Calculated properties

We ran rev-vdW-DF2 on in-plane P_Se + V_Se pair in a suspended 2H-WSe2 monolayer and found that its stable charge state at midgap Fermi level is -1 e. We ran dielectric-dependent range-separated hybrid r2SCAN on an adatom of H on free-standing monolayer MoS2 (2H) under 2% biaxial tension (remark: a charge is only barely stable) and found that its stable charge state at midgap Fermi level is 1 e, its maximum stable charge state is 1 e and its minimum stable charge state is -1 e. When Al_ad on free-standing ML 2H-WS2 is calculated with r2SCAN+rVV10, the stable charge state at midgap Fermi level is 1 e.